Simulation summary

According to LAK on r²SCAN geometries, BP (F-43m) with C replacing 1.56% of the B atoms (6.7×10²⁰ cm⁻³) (periodically repeated neutral dopants, lattice constants fixed at the undoped r2SCAN values, no SOC) (remark: the same calculation in HSE06 missed its lab check) has a calculated Δ(EC − EV) on doping for the host-like band edges of -0.072 eV. According to RPBE//rev-vdW-DF2, the reaction NiCp2(g) + 20 N2O(g) → Ni(s) + 10 CO2(g) + 5 H2(g) + 20 N2(g) (remark: this method missed its lab check, putting depositions too far uphill) has a reaction energy from total electronic energies of -48.87 eV, a Gibbs free energy of reaction at 200 °C and 1 bar partial pressure of each gas of -59.88 eV, a Gibbs free energy of reaction at 300 °C and 1 bar partial pressure of each gas of -61.83 eV and a Gibbs free energy of reaction at 400 °C and 1 bar partial pressure of each gas of -63.82 eV. At the LAK on r²SCAN geometries level, a Ga atom (bonded to 4 O; 3.83 Å from the defect) at an O vacancy holding one H (charge -1; as H on metal; the missing O was bonded to 1 In and 2 Ga; nearest metals Ga at 1.5 Å, In at 1.6 Å, Ga at 2.3 Å, Ga at 3.3 Å and In at 3.4 Å) in amorphous In-Ga mixed oxide with a molar In-to-Ga ratio of 1:2 (remark: such values missed their lab check; a learned potential made the glass; metals trap two of the electrons, and in HSE06 such forms are almost never as stable as charge +1) shows a NQCC C_Q for Ga-71 of 10.4 MHz. At the DD-PBE0 on HSE06 geometries level, a Pd-on-Si substitution in 4H-SiC in P63mc (4H polytype, charge -1, spin 3/2, on the hexagonal site of Si, about C3v symmetry, nucleus: C with 4 Si at 1.87 to 1.90 Å, 4.79 Å from the atom with the most spin, mean of 3 alike) shows an isotropic HFCC for ¹³C of 3.92 MHz, an axial component b of the carbon-13 hyperfine tensor (A∥ = a + 2b) of 0.69 MHz and a Voronoi atomic spin population ρ of 0.018 electrons. At the harmonic transition-state theory on r²SCAN+rVV10//rev-vdW-DF2 level, the loss of one Br atom from adsorbed Hf(NH)Br4 to the Hf/N-terminated HfN(100) surface, leaving Hf(NH)Br3* and Br* (remark: the same calculation in rev-vdW-DF2 missed its lab check on barriers) shows a log10 k_fwd (s⁻¹) at 200 °C of 7.8, a log10 k_fwd (s⁻¹) at 300 °C of 8.6, a log10 k_fwd (s⁻¹) at 400 °C of 9.2 and a log10 of the reverse rate coefficient in s⁻¹ per surface site at 300 °C, for unit coverages of the reacting species of 2.0. At the r²SCAN+rVV10 level, the band of the bend of OH bonded to Si (mixed with the Si-O stretch of OH bonded to Si; motion of the slab's own bonds; one mode per cell) at the reacting site before the step O-H* + HfCp(NMe2)3 → O-Hf(NMe2)3* + CpH on α-cristobalite SiO2(101) surface with 4.9 single silanol groups per nm² (slab model with a cell area of 1.6 nm²) shows a portion of the band attributable to the stated motion of 61 %. At the r²SCAN level, P replacing Si at the coincidence-lattice interface between Ti(0001) and Si-terminated CoSi2(111) (solute coverage 1 atom per 0.86 nm², 7:12 coincidence cell, 10.9° rotation, Ti strained -2.2% and -2.2%) (remark: not checked against measurements; an idealized interface, with no sites tried inside the Ti; the partner has distorted; the fracture surfaces are metastable; the host has moments that may be an artifact; the interface was relaxed in a higher electronic state; the conductor would break within itself first) shows a free-surface segregation energy of a solute on the Ti fracture surface relative to substitution in bulk CoSi2, negative if bound of -0.78 eV. According to r²SCAN+rVV10, a shorted capacitor of polar (Pca21) ZrO2 (111) between Ag(111) electrodes (6 cation planes thick, fcc Ag strained to fit the film, abrupt single-domain model, polarization counted from cubic fluorite) (remark: not checked against measurements; the electrode is strained by up to 6.2%) has an out-of-plane polarization at the film center normalized to the bulk value of 82 %. According to HSE06, an Al atom (bonded to 4 O at 1.72 to 2.08 Å; 1.8 Å from the defect's centre; 1.6 Å into the amorphous Al2O3 from the interface) at an O vacancy (charge 0; 2.0 Å into the amorphous Al2O3 from the interface) in a stack of amorphous Al2O3 with an amorphous ZrO2 overlayer (remark: one small model of the interface) has a ground-state intrinsic atomic orbital charge q_IAO of Al of 0.96 e. At the ωB97M-V/SMD//B3LYP-D4 with no outer waters level, [Fe(C2O4)2(H2O)2]²⁻(aq) (octahedral, quintet, ligand bound by 4 carboxyl O; ligand, in any protonation state: oxalate) shows a smallest Fe–O_carboxyl WBI of 0.16, a highest Wiberg bond index for coordination of the ligand's carboxyl oxygen to iron of 0.20 and a Wiberg index of the iron–water bond of 0.13. According to HSE06, a Ga dangling bond with As, As, O back bonds plus an extra S, near the interface of Al2O3 and cation-terminated In0.5Ga0.5As(001) (d = 0.4 Å into In0.5Ga0.5As, measured from interface 1 (Al2O3 on the upper, cation-terminated (001) face of In0.5Ga0.5As)) (remark: one site in one model; the passivant also bonds to other atoms) has a total spin magnetic moment (q = -1) of 0.00 Bohr magnetons, a shortest bond length of the S atom, to Ga, charge state -1 of 2.333 Å and an IAO charge of the S atom, charge state -1 of -0.37 e. According to HSE06, an Ag-on-Ge substitution in rutile GeO2 (charge 0, spin 1/2, about D2h symmetry, nucleus: Ge with 6 O at 1.86 to 1.92 Å, 2.92 Å from the atom with the most spin, mean of 2 alike) (remark: the isotropic part lacks core polarization) has a ⁷³Ge hyperfine principal value A1 (ordered by increasing magnitude) of 2.06 MHz, an intermediate-magnitude principal value of the ⁷³Ge hyperfine tensor of 2.23 MHz and a ⁷³Ge A-tensor eigenvalue of largest magnitude of 2.23 MHz. At the HSE06 level, CO on Se's site in free-standing monolayer 1T-PtSe2 (remark: such sites, shapes and spins missed their lab check) shows a total spin magnetization for charge state +2 of 0.0 Bohr magnetons, a total spin magnetization for charge state +1 of 1 Bohr magnetons, a total spin magnetization for charge state 0 of 0.0 Bohr magnetons and a total spin magnetization for charge state -1 of 1 Bohr magnetons. According to r²SCAN, a Ga atom (neighbours O at 1.86, 1.90, 1.95 and 2.27 Å; H at 1.55 Å; nearest metal Ga at 2.86 Å; 1.55 Å from the defect) at an O vacancy holding one H (charge +1; as H on metal; the missing O was bonded to 2 Ga and 1 Zn; nearest metals Ga at 1.7 Å, Zn at 3.0 Å, Ga at 3.0 Å, Ga at 3.2 Å and Ga at 3.5 Å) in amorphous Ga-Zn oxide (Ga:Zn = 2:1) (remark: such values missed their lab check; a learned potential made the glass; includes a lasting rearrangement of the glass) has a NQCC C_Q for Ga-71 of -28.7 MHz and an electric-field-gradient (EFG) asymmetry η of 0.22. According to DD-PBE0 on HSE06 geometries, Ca on Y's site next to Hf on Y's site in cubic Y2O3 in Ia-3 (charge -1, spin 1/2, on the Y site with 6 O at a mean 2.28 Å and the Y site with 6 O at a mean 2.28 Å, about C1 symmetry, nucleus: Hf with 6 O at 2.06 to 2.20 Å, part of the defect, 3.53 Å from the atom with the most spin) has a Voronoi atomic spin population ρ of 0.004 electrons. According to G0W0@ωB97X-D3(BJ)//ωB97X-D3(BJ), gaseous InMe(NMe3) (name: methyl(trimethylamine)indium) (remark: not checked against measurements) has an IE of occupied level 14, numbered from the top with degenerate levels merged of 29.2 eV. According to PBEsol on HSE06 geometries, Au on Zr's site in monoclinic ZrO2 in P21/c (charge +2, spin 1/2, about C1 symmetry, nucleus: Zr with 7 O at 2.03 to 2.28 Å, 2.17 Å from the atom with the most spin) (remark: the isotropic part is numerically unsure by about 3 MHz; the isotropic part lacks core polarization) has an isotropic ⁹¹Zr HFCC of 8.82 MHz. According to r²SCAN, InAs (F-43m) with Hg replacing 1.56% of the In atoms (2.8×10²⁰ cm⁻³) (neutral dopants in a periodic supercell, undoped r2SCAN+rVV10 lattice parameters) (remark: not checked against measurements) has a Δ(E_VBM − EF) on switching on spin-orbit coupling for the pristine host in the rigid-band approximation (RBA) at the same p-type carrier density of 0.083 eV. At the r²SCAN molecular dynamics level, one impact of a neutral 50 eV Ar atom on initially clean buckled-dimer Si(100)-p(2×2) with 13.5 F atoms added per nm² (angle of incidence 55° (normal = 0°), 1.98 Å from F 1.0 Å above the top and 0.81 Å from F 0.9 Å above the top, 0 K, depth below the topmost host atom, negative for positions above it) (remark: one trajectory, not a mean) shows a lattice kinetic energy of the slab at time 0.8 fs of 0.00 eV, a lattice kinetic energy of the slab at time 5 fs of 0.00 eV, a lattice kinetic energy of the slab at time 9.2 fs of 0.00 eV, a lattice kinetic energy of the slab at time 13.4 fs of 0.05 eV, a lattice kinetic energy of the slab at time 17.7 fs of 0.22 eV and a lattice kinetic energy of the slab at time 21.9 fs of 0.31 eV. At the r²SCAN+rVV10 level, a short-circuited capacitor of tetragonal P4mm PbTiO3(001) with VN(001) electrodes (16 cation planes thick, ending in TiO2 below and PbO above, rock-salt VN strained to fit the film, abrupt single-domain model, polarized away from the top interface, planes counted from the interface that the polarization points away from) (remark: not checked against measurements; the electrode is strained by up to 5.3%) shows a polar cation–anion off-centring along the film normal in cation layer 1 of 0.71 Å, a polar cation–anion off-centring along the film normal in cation layer 2 of 0.43 Å, a polar cation–anion off-centring along the film normal in cation layer 3 of 0.55 Å, a polar cation–anion off-centring along the film normal in cation layer 4 of 0.38 Å, a polar cation–anion off-centring along the film normal in cation layer 5 of 0.51 Å and a polar cation–anion off-centring along the film normal in cation layer 6 of 0.36 Å. At the HISS level, a Si vacancy with added 3 H near the interface of pseudomorphic Si0.75Ge0.25 on Si(001) (3.4 Å deep in Si, measured from interface 1) (remark: one site in one model; a nearby site is lower; a lower state of another sort isn't counted; not checked against measurements) shows an Eb relative to 3 free H atoms (positive if bound), at fixed charge q = 0 of 9.81 eV and an Eb relative to 3 isolated H atoms (Eb > 0 if bound), EF at midgap of Si0.75Ge0.25 of 9.81 eV. At the r²SCAN on HSE06 geometries level, a W-on-Hf substitution neighboring a native O interstitial in HfZrO4 in Pc (polar orthorhombic phase, Hf and Zr in alternate (001) planes, charge +1, spin 1/2, about C1 symmetry, nucleus: O with 1 Hf at 1.97 Å and 2 Zr at 2.01 to 2.08 Å, 2.48 Å from the atom with the most spin) (remark: this charge is never the stable one; in a test radical the isotropic part was over 25% off the all-electron value) shows an isotropic hyperfine interaction with the oxygen-17 nucleus of -3.50 MHz and an anisotropic ¹⁷O hyperfine coupling constant b (A∥ = a + 2b) of -2.84 MHz. At the r²SCAN+rVV10//rev-vdW-DF2 level, COH* → OH* + C* on Al/Cu-terminated θ-CuAl2(101) (remark: not checked against measurements; the surface itself rearranges) shows a ΔE_rxn (species adsorbed separately) of -1.74 eV. At the rev-vdW-DF2 level, an ordered monolayer of the phosphonic acid C18H39O3P (R-PO(OH)2 → RPO3H* + ½ H2, R = octadecyl) on bare Rh(111) (4.6 molecules per nm², 2 per cell) (remark: not checked against measurements) shows a reaction energy per molecule relative to the uncoated surface and gas-phase molecules (negative = favorable) of -2.93 eV, a monolayer formation energy per unit area from the uncoated surface and the gas (negative if favourable) of -13.5 eV/nm² and a bare-surface work function Φ0 of 5.46 eV. At the HISS level, a Cu-on-La substitution in hexagonal La2O3 (net magnetization 1 μB (q = +1), 0 μB (q = 0)) (remark: it has rearranged away from the named sites; the same atoms are lower as another defect) shows a configuration-coordinate difference ΔQ between the q = +1 and q = 0 equilibrium geometries of 3.73 amu^½ Å and a max. atomic displacement, +1/0 of 0.21 Å. According to a mean-field microkinetic model on rev-vdW-DF2 (worse than guessing on published processes), thermal ALD of MoSi2 on Si-terminated hexagonal MoSi2(10-11) from Mo(C6H6)2, then SiH4, then H2 (doses: 10 Pa for 2 s then 100 Pa for 10 s then 100 Pa for 10 s, with 5 s purges) (remark: this model missed its lab check; the model has no sink for the precursor's carbon, so any that stays limits growth; no growth of MoSi2; that may be false, as this functional puts deposition too far uphill; the lack of growth may be false, as a ligand can't leave in the model) has a net GPC (Mo, 100 °C) of 0.00 atoms/nm² and a net GPC (Si, 100 °C) of 0.00 atoms/nm². At the r²SCAN level, interstitial H in the GeO2/Ge(111) interface region (d = 6.2 Å into Ge, interface 1, q = +1: bonded to 2 Ge, q = -1: bonded to 1 Ge, EF at VBM of Ge, referenced to H2 molecules) (remark: one site in one model; not checked against measurements) shows an E_f (q = +1) of 1.34 eV, an E_f (q = 0) of 1.61 eV and an E_f (q = -1) of 1.65 eV. According to HSE06 (partly with r²SCAN force constants) + T-matrix and Boltzmann transport, an Ir-on-Si substitution in β-Si3N4 (1×10²⁰ cm⁻³ of defects in the +1 charge state, neglecting phonon-carrier scattering) (remark: the same calculation in r2SCAN missed its lab check on dopants that give free carriers; the defect's scattering is probably a little low; this method makes the pure crystal's conductivity far too high) has an average phonon-defect scattering rate at 2 THz due to force-constant changes only of 1.4 ns⁻¹, an average phonon-defect scattering rate at 3 THz due to force-constant changes only of 21 ns⁻¹, an average phonon-defect scattering rate at 4 THz due to force-constant changes only of 37 ns⁻¹, an average phonon-defect scattering rate at 6 THz due to force-constant changes only of 140 ns⁻¹, an average phonon-defect scattering rate at 8 THz due to force-constant changes only of 150 ns⁻¹ and an average phonon-defect scattering rate at 12 THz due to force-constant changes only of 120 ns⁻¹. According to rev-vdW-DF2//r²SCAN+rVV10, the ligand transfer F* + SiCl3(CH3) → Cl* + SiFCl2(CH3), which hands Cl to a top Al atom (originally bonded to 2 O and 2 F) on fluorinated α-Al2O3(0001), with 10.2 F per nm² (1.37 nm² cell) (remark: not checked against measurements; the starting site has a lower form) has an E_ads before reaction (negative = bound) of -0.39 eV, a reaction energy from the separated reactants to the separated products of -0.26 eV, a reaction energy from the separated reactants to the adsorbed products, before desorption of -0.33 eV and an energy to desorb the gaseous product of 0.07 eV. At the HISS level, an O vacancy next to 2 substitutional N on 2 neighboring O sites, near the interface of amorphous HfO2 on amorphous In2O3 (depth in a-HfO2 = 2.0 Å, relative to interface 1) (remark: one site in one model; the defect moves or rebonds away from this site; a nearby site is lower; a lower state of another sort isn't counted; includes a wider rearrangement of the stack; an unsure charge correction; the same calculation in HSE06 missed its lab check) shows a (+6/+3) charge transition level above the VBM of amorphous In2O3 of 2.45 eV. At the r²SCAN on r²SCAN+rVV10 geometries level, a C atom (bonded to 3 H and Al) of intact adsorbed AlMeCl2 on pristine copper (111) substrate (θ = 1.14 nm⁻²) shows a Bader atomic charge q(C) in the electronic ground state of -0.73 e, a net Bader charge of the core-ionized carbon atom, core-hole charge included of -1.38 e and a ΔN_Bader of the adsorbate (core-hole state minus ground state, overestimates charge transfer) of 0.51. According to r²SCAN, a Zn atom (bonded to 4 O at 1.93 to 2.11 Å) in amorphous Ga-Zn oxide (Ga:Zn = 1:1) (defect-free, quenched sample 7) (remark: such values missed their lab check; a learned potential made the glass) has a QCC C_Q for Zn-67 of 38.8 MHz and an electric-field-gradient (EFG) asymmetry η of 0.29.